Calculated properties

ThOTe (P4/nmm) was studied in r2SCAN, where its magnetic moment equals 0.00 μB/atom. HgGaO2 (C2/m) was studied in r2SCAN, where its formation energy equals -1.37 eV/atom. Within r2SCAN, Nb2P3Si (P-4m2) is found to have a density of 5.63 g/cm³, an energy above competing phases of 100 meV/atom, a cohesive energy of 5.31 eV/atom and a states at Fermi level of 0.31 per eV per atom. Within r²SCAN+rVV10, distorted antiperovskite AsCa3N is found to have a magnetic moment of 0.00 μB/atom. As2Ca3O8 (R-3m) was studied in r2SCAN, where its magnetic moment equals 0.00 μB/atom. The (110) surface of HfTa3Si2 (Cmmm) was studied in r2SCAN, where its surface energy equals 2.61 J/m2. Mg2MnN2 (C2/m) was studied in HSE06, where its computed band gap equals 0.72 eV. Within r2SCAN, the (100) surface plane of CuFe2HfInSb2Ta2 (Imm2) (no spin) is found to have a surface energy of 2.03 J/m2.